Computed values

Q: What does DD-PBE0 give for a single F-for-O substitution in a low-density model of amorphous InGaZnO4 at 5.24 g/cm³ (in place of an O atom that had two Ga neighbors at 1.86 and 1.88 Å and one Zn neighbor at 2.04 Å) (remark: a learned potential made the glass; not checked against measurements; one site in one model)?
A: The V_O filling energy per ½F2 (charge 0 vacant, +1 occupied, εF at the CBM, negative if energy is released) is -4.33 eV and the V_O filling energy per ½F2 (charge +2 vacant, +1 occupied, εF at the CBM, negative if energy is released) is -4.89 eV.

Q: What does DD-PBE0 give for the chlorine-on-oxygen substitutional defect in amorphous indium-gallium-zinc oxide (In:Ga:Zn molar ratio of 1:3:6) (on the oxygen site formerly bound to gallium at 1.85 Å, zinc at 1.96 and 2.05 Å and indium at 2.63 Å) (remark: a learned potential made the glass; not checked against measurements; one site in one model)?
A: The V_O filling energy per ½Cl2 (charge 0 vacant, +1 occupied, εF at the CBM, negative if energy is released) is -1.44 eV and the V_O filling energy per ½Cl2 (charge +2 vacant, +1 occupied, εF at the CBM, negative if energy is released) is -2.30 eV.